Within r2SCAN with a full core hole, an O atom (neighbours Zn at 1.90 Å (which has 4 O), Zn at 1.96 Å (4 O), In at 2.18 Å (5 O), In at 2.44 Å (6 O); 1.56 Å from the defect) at an O vacancy (charge +2; the missing O was bonded to 3 In and 2 Zn; nearest metals In at 2.0 Å, In at 2.4 Å, Zn at 2.5 Å, Zn at 2.7 Å and In at 2.7 Å) in amorphous In-Zn oxide (In:Zn = 1:1) (1 eV broadening, energy scale calibrated to ZnO's measured peak) (remark: not checked against measurements; a learned potential made the glass) is found to have a σ_peak (O K-edge absorption, 1st of 2 peaks) of 1.08 Mb and an oxygen K-edge photoabsorption cross section at peak 2 of 2 of 0.79 Mb.
the gas-phase dissociation ZnEt2(AsH3)⁺ → ZnEt2 + AsH3⁺ was studied in ωB97M-V//ωB97X-D3(BJ) (remark: not checked against measurements), where its ΔE_diss(0 K) equals 2.21 eV.
The point defect Ni(i) in orthorhombic dinickel silicide [Pnma] was studied in r2SCAN (remark: not checked against measurements), where its E_f,eff (300 °C, stoichiometric composition) equals 3.33 eV.
Within scalar-relativistic r2SCAN, a single gas-phase pair of neutral F and Ca atoms (lowest state found, head-on (180° c.m. scattering), c.m. energies) (remark: not checked against measurements) is found to have an apsis of the collision at 1 eV of 1.371 angstrom, an apsis of the collision at 3 eV of 1.322 angstrom, an apsis of the collision at 10 eV of 1.199 angstrom, an apsis of the collision at 30 eV of 1.001 angstrom, an apsis of the collision at 100 eV of 0.765 angstrom and an apsis of the collision at 300 eV of 0.574 angstrom.
Within r2SCAN+rVV10, unsaturated Si bond on an Si atom bonded to one Ge, one O and one Si near the interface of HfO2/SiO2 on Si0.75Ge0.25(001) with the in-plane lattice constant of Si (0.6 Å into the Si0.75Ge0.25 from interface 1, the upper (001) face of Si0.75Ge0.25 against SiO2, total charge 0, reaction: Si• + H2 → Si-H + H) (remark: one path at one site in one model; the released atom ends up bonded, not free; the same calculation in HSE06 missed its lab check) is found to have an initial-state energy relative to the isolated neutral dangling bond and gas-phase H2 of -0.01 eV, a saddle-point energy relative to the neutral dangling bond and H2 at infinite separation of 0.79 eV and an energy of the separated products relative to the separated reactants of 1.10 eV.
Within PBEsol on HSE06 geometries, the Sn(In)-V(In) associate in monoclinic indium gallium zinc oxide [P2/m] (row-ordered Ga/Zn, charge state -1, S = 1/2, at the In site (6 O, average distance 2.19 Å) and the In site (6 O, average distance 2.19 Å), approximately C1 symmetry) is found to have a total spin population on the Ga atoms of 0.00 electrons, a total spin population on the In atoms of -0.01 electrons, a total spin population on the O atoms of 0.95 electrons, a total spin population on the Sn atoms of 0.00 electrons and a total spin population on the Zn atoms of 0.06 electrons.
Within r2SCAN, the point defect Ir(i) in beta-trisilicon tetranitride (net spin moment: 0 μB for charge -1, 1 μB for charge -2) (remark: one charge is never the lowest (negative U); such values missed their lab check) is found to have a relaxation energy in charge state -1, from the equilibrium geometry of charge state -2 of 1.54 eV, a Huang–Rhys factor S for relaxation in charge state -1 from the geometry of charge state -2 of 70, an effective phonon frequency ħΩ for charge state -1 in the -1/-2 configuration coordinate diagram of 20 meV, an effective phonon frequency ħΩ for charge state -2 in the -1/-2 configuration coordinate diagram of 20 meV and a PL band width W(0 K) for hole capture by the -2 state of 0.42 eV.
The point defect Cu(Al) in alpha-aluminum trifluoride [R-3c] was studied in G₀W₀@r2SCAN + r2SCAN relaxation energies (remark: less sure for a partly filled d or f shell; an unsure finite-size correction; the host's gap may be too narrow; a doubtful quasiparticle; not converged with the cell's size; not checked against measurements), where its (-/2-) thermodynamic transition level above the valence band edge equals 12.12 eV.